With HSE06, we obtain for orthorhombic PdNb5 (Cmmm) ((010)-plane biaxial strain: +2%, cell clamped out of plane) a calculated band gap of 0.00 eV.
Calculations on tetragonal ZnIr2Zr (P4/mmm) with HSE12s yield a calculated band gap of 0.00 eV.
With HSE06, we obtain for cubic TaHfBa2O6 (Fm-3m) a calculated band gap of 0.00 eV.
With LDA (VWN), we obtain for monoclinic Ge5Si3 (Cm) (under biaxial strain of +2% in the (010) plane) (remark: doubtful: the gap is so narrow that the bands may be crossed or inverted) a calculated band gap of 0.11 eV.